compound; system; theory; remark; result
wurtzite AlN with Ti on 2.08% of the cation sites and C on 2.08% of the anion sites; stress-free, one quasi-random Al47TiCN47 cell, lowest unconstrained path found for polarization reversal in 48 formula units; DFT (PBEsol); not checked against measurements; barrier height for polarization switching 89.5 meV per formula unit
Y-substituted polar orthorhombic Hf0.25Zr0.75O2 with Y on 6.25% of cation sites and 1.56% of the O sites vacant to compensate it; stress-free, single Zr23Hf7Y2O63 special quasirandom structure, collective polarization reversal through the Pbcm intermediate with oxygen crossing the cation planes; r²SCAN+rVV10; not checked against measurements; "barrier height for polarization switching 139.0 meV per formula unit; energy difference between the reversed and initial states at fixed dopant positions 2.9 meV per formula unit; spontaneous polarization P_s (half the switched charge along c) 66.2 μC/cm2"